First-principles data

Y$_2$ScAlN$_4$ (space group Pmmm, #47) / r²SCAN / density: 5.040 g/cm³ / mean distance to the nearest neighbour: 2.293 Å / lattice constant a: 3.289 Å / lattice constant b: 4.663 Å / lattice constant c: 6.568 Å / mean distance from the Al site to its 6 nearest neighbours: 2.284 Å
V$_4$HfSiN$_2$ (space group P$\bar{6}$m2, #187) / GGA-PBEsol / calculated band gap: 0.00 eV